gaseous Ta(O)Me3⁻, doublet, anion of: trimethyloxotantalum | ωB97X-D3(BJ) | lowest Hirshfeld spin population among the CH3 ligands 0.04 | max. Hirshfeld spin population per Me ligand 0.08
gaseous InHMe2⁺, doublet, cation of: hydridodimethylindium | ωB97X-D3(BJ) | lowest Hirshfeld spin population among the CH3 ligands 0.05 | max. Hirshfeld spin population per Me ligand 0.77
gaseous In(C5Me5)Me2⁺, doublet, cation of: dimethyl(pentamethylcyclopentadienyl)indium | ωB97X-D3(BJ) | lowest Hirshfeld spin population among the CH3 ligands 0.00 | max. Hirshfeld spin population per Me ligand 0.04